Computed values

## orthorhombic Ba₃SrMg₃ (space group Cmmm, no. 65)
r²SCAN results
nearest-neighbour Sr–Mg distance: 3.57 Å
nearest-neighbour Ba–Mg distance: 3.67 Å

## Mg6Pd5Bi (space group Immm)
r²SCAN results
nearest-neighbour Mg–Pd distance: 2.68 Å
nearest-neighbour Mg–Bi distance: 2.96 Å

## In3Ga7 (space group C2/m)
r²SCAN results
d_NN(Ga–Ga): 2.55 Å
nearest-neighbour In–Ga distance: 2.84 Å

## tetragonal ScAg₂Zn (space group I4̄m2, no. 119)
r²SCAN results
d_NN(Ag–Ag): 2.86 Å
nearest-neighbour Sc–Ag distance: 2.86 Å
nearest-neighbour Sc–Zn distance: 2.86 Å

## monoclinic TlPdNpS₃ (space group P2₁/m, no. 11)
r2SCAN+rVV10 results
nearest-neighbour Pd–S distance: 2.32 Å
nearest-neighbour Np–S distance: 2.66 Å
nearest-neighbour Tl–S distance: 3.18 Å

## triclinic PdC₁₀N₂H₈I₂Cl₂ (space group P1̄, no. 2)
r2SCAN+rVV10 results
nearest-neighbour H–C distance: 1.08 Å
nearest-neighbour N–C distance: 1.34 Å
d_NN(C–C): 1.38 Å
nearest-neighbour N–Pd distance: 2.01 Å
nearest-neighbour C–I distance: 2.09 Å
nearest-neighbour Pd–Cl distance: 2.33 Å

## monoclinic Tl₃ErBi₂S₆ (space group C2/m, no. 12)
r2SCAN+rVV10 results
nearest-neighbour Er–S distance: 2.73 Å
nearest-neighbour Bi–S distance: 2.82 Å
nearest-neighbour Tl–S distance: 3.16 Å

## rhombohedral Sc₄RhPd₂Ga (space group R3̄m, no. 166)
r²SCAN results
nearest-neighbour Sc–Rh distance: 2.76 Å
nearest-neighbour Sc–Pd distance: 2.80 Å
nearest-neighbour Sc–Ga distance: 2.88 Å

## Cu3Al4PaO12 (space group Im-3)
r²SCAN results
nearest-neighbour Al–O distance: 1.89 Å
nearest-neighbour Cu–O distance: 1.94 Å
nearest-neighbour Pa–O distance: 2.46 Å

## C9H9BrO (space group P21/c)
r2SCAN+rVV10 results
nearest-neighbour H–O distance: 0.99 Å
nearest-neighbour C–H distance: 1.08 Å
d_NN(C–C): 1.39 Å
nearest-neighbour C–Br distance: 1.96 Å

## orthorhombic TaNiP₂ (space group Pnma, no. 62)
r²SCAN results
nearest-neighbour Ni–P distance: 2.26 Å
nearest-neighbour Ta–P distance: 2.51 Å

## monoclinic B₂H₆ (space group P2₁/c, no. 14)
r2SCAN+rVV10 results
nearest-neighbour B–H distance: 1.19 Å

## monoclinic Rb₃VO(CO₃)(O₂)₂ (space group Cm, no. 8)
r²SCAN results
nearest-neighbour C–O distance: 1.26 Å
d_NN(O–O): 1.45 Å
nearest-neighbour V–O distance: 1.62 Å
nearest-neighbour Rb–O distance: 2.80 Å

## rhombohedral Sc₈SiSe₄S₃ (space group R3̄m, no. 166)
r²SCAN results
nearest-neighbour Sc–S distance: 2.59 Å
nearest-neighbour Sc–Si distance: 2.59 Å
nearest-neighbour Sc–Se distance: 2.77 Å

## trigonal Hf₃VP₄ (space group P3m1, no. 156)
r²SCAN results
nearest-neighbour V–P distance: 2.41 Å
nearest-neighbour Hf–P distance: 2.56 Å

## La3Pd2Al4 (space group C2/m)
r²SCAN results
nearest-neighbour Pd–Al distance: 2.67 Å
nearest-neighbour La–Al distance: 3.07 Å
nearest-neighbour La–Pd distance: 3.07 Å

## triclinic C₁₀H₈Cl₄N₂Zn (space group P1̄, no. 2)
r2SCAN+rVV10 results
nearest-neighbour H–C distance: 1.08 Å
nearest-neighbour N–C distance: 1.34 Å
d_NN(C–C): 1.38 Å
nearest-neighbour C–Cl distance: 1.72 Å
nearest-neighbour N–Zn distance: 2.03 Å
nearest-neighbour Zn–Cl distance: 2.21 Å

## trigonal TlNiPuF₆ (space group P3̄1c, no. 163)
r2SCAN+U results
nearest-neighbour Ni–F distance: 2.02 Å
nearest-neighbour Pu–F distance: 2.30 Å
nearest-neighbour Tl–F distance: 2.78 Å

## Fe2CuAl (space group F-43m)
r²SCAN results
nearest-neighbour Fe–Al distance: 2.51 Å
nearest-neighbour Fe–Cu distance: 2.51 Å
d_NN(Fe–Fe): 2.51 Å

## La3ScAl8 (space group R3m)
r²SCAN results
d_NN(Al–Al): 2.77 Å
nearest-neighbour Sc–Al distance: 3.26 Å
nearest-neighbour La–Al distance: 3.27 Å

## rhombohedral NiPtTe₂ (space group R3m, no. 160)
r2SCAN+rVV10 results
nearest-neighbour Ni–Te distance: 2.48 Å
nearest-neighbour Ni–Pt distance: 2.59 Å
nearest-neighbour Pt–Te distance: 2.61 Å

## tetragonal MgZrPd₂Bi₂ (space group I4̄2d, no. 122)
r²SCAN results
nearest-neighbour Zr–Pd distance: 2.76 Å
nearest-neighbour Pd–Bi distance: 2.79 Å
nearest-neighbour Mg–Pd distance: 2.85 Å

## CrAl3 (space group Pmmn)
r²SCAN results
d_NN(Al–Al): 2.67 Å
nearest-neighbour Cr–Al distance: 2.69 Å

## Cu6Zn3As4S12 (space group P1)
r²SCAN results
nearest-neighbour As–S distance: 2.24 Å
nearest-neighbour Cu–S distance: 2.26 Å
nearest-neighbour Zn–S distance: 2.31 Å

## CrPt6Sn (space group P4/mmm)
r²SCAN results
nearest-neighbour Cr–Pt distance: 2.76 Å
d_NN(Pt–Pt): 2.76 Å
nearest-neighbour Pt–Sn distance: 2.80 Å

## monoclinic Tl₂InNpS₄ (space group P2/m, no. 10)
r2SCAN+rVV10 results
nearest-neighbour In–S distance: 2.67 Å
nearest-neighbour Np–S distance: 2.77 Å
nearest-neighbour Tl–S distance: 3.16 Å

## monoclinic BaCu₃Ge₂ (space group C2/m, no. 12)
r²SCAN results
nearest-neighbour Cu–Ge distance: 2.38 Å
nearest-neighbour Ba–Ge distance: 3.33 Å

## rhombohedral K₃Na₃SnBr₈ (space group R3̄m, no. 166)
r2SCAN+rVV10 results
nearest-neighbour Na–Br distance: 2.98 Å
nearest-neighbour Sn–Br distance: 2.99 Å
nearest-neighbour K–Br distance: 3.23 Å

## monoclinic (H₃O)(H₂)Cl·2H₂O (space group Cc, no. 9)
r2SCAN+rVV10 results
d_NN(H–H): 0.75 Å
nearest-neighbour O–H distance: 0.98 Å
nearest-neighbour H–Cl distance: 1.95 Å

## orthorhombic CeMgRuRh (space group Pmmm, no. 47)
r²SCAN results
nearest-neighbour Ce–Ru distance: 2.78 Å
nearest-neighbour Mg–Rh distance: 2.78 Å

## rhombohedral SrIr₆In₁₂ (space group R3̄m, no. 166)
r²SCAN results
nearest-neighbour Ir–In distance: 2.69 Å
nearest-neighbour Sr–In distance: 3.56 Å

## rhombohedral Na₃PO₄·3H₂O (space group R3, no. 146)
r²SCAN results
nearest-neighbour H–O distance: 0.99 Å
nearest-neighbour P–O distance: 1.53 Å
nearest-neighbour Na–O distance: 2.28 Å